Simulation summary

We ran HSE06 hybrid DFT on cubic rhenium aluminum germanide Re6AlGe (space group Pm-3) and found that its formation energy per atom is 0.24 eV atom⁻¹.
When trigonal magnesium cadmium sulfide MgCd2S3 (space group P-3m1) ((0001) biaxial strain, ε = -1%) is calculated with r2SCAN meta-GGA, the E_strain is 2.103 meV/atom and the mean in-plane normal stress in the tension-positive convention is -1.551 GPa.
When tetragonal barium zinc oxide Ba4ZnO5 (space group I4) is calculated with AK13 (remark: doubtful), the effective mass of electrons is 0.76 mₑ.
When Rb2AsAgCl6 (space group Fm-3m) (on the lattice of Rb2ScAgCl6) is calculated with rSCAN, the computed electronic band gap is 1.44 eV.